At the DFT-r2SCAN level, TiZrScAgTe₆ (No. 149) shows a density of 5.83 g/cm³, an energy above competing phases of 38 meV/atom, a cohesive energy of 3.99 eV/atom and a states at Fermi level of 0.12 per eV per atom.

According to DFT-r2SCAN, a (110)-oriented UZnO₄ surface (No. 13) has a surface energy of 0.61 J/m².

At the DFT-r2SCAN level, La2BC (P21/m) shows an energy of formation of -0.38 eV per atom.

According to DFT-r2SCAN, M'-type TaDyO₄ has a bulk modulus of 165 GPa.

According to DFT-r2SCAN, a (112̄4)-oriented Mo₃ScN₆ surface (No. 182) has a work function of 5.44 eV.

According to r²SCAN+rVV10, the (210) surface of CdSiN2 (Pna21) has a surface energy of 2.05 J/m².

According to HSE06+D3, a neutral Se monovacancy (V_Se) in AlGeSe₃ (No. 148) (Se-rich) has a defect formation energy of 1.78 eV.

At the DFT-r2SCAN level, a (001)-oriented Bi₂Ca₂O₇ surface (No. 15) (remark: may be polar) shows a surface energy of 1.07 J/m².

According to r²SCAN+rVV10, PtSr₂O₃ (No. 40) has a density of 7.26 g/cm³, an energy above competing phases of 177 meV/atom and a cohesive energy of 5.26 eV/atom.

According to DFT-r2SCAN, PbCrO4 (P21/c) has a shear modulus of 22 GPa and a Young's modulus of 56 GPa.

According to r²SCAN+rVV10, Mg₂SrN₂ (No. 164) has a shear modulus of 79 GPa and a Young's modulus of 189 GPa.

According to DFT-HSE06, PbPr₆O₂₀P₄ (No. 2) has an electronic permittivity of 3.39, a lowest optical vibration at Γ of 31 cm⁻¹ and a highest vibration at Γ, with the longitudinal shift of 1173 cm⁻¹.

At the DFT-r2SCAN level, CsCuU2V2O12 (Pc) shows a density of 5.21 g/cm³ and a cohesive energy of 5.99 eV/atom.

According to r²SCAN+U, Ca4Fe14O25 (P321) has a shear modulus of 68 GPa and a Young's modulus of 178 GPa.

At the DFT-r2SCAN level, a (100)-oriented Sc₂MgO₄ surface (No. 227) (remark: may be polar) shows a surface energy of 1.98 J/m².

According to DFT-r2SCAN, Al₇GeW₁₂O₄₈ (No. 1) has a net moment of 0.00 μB per atom.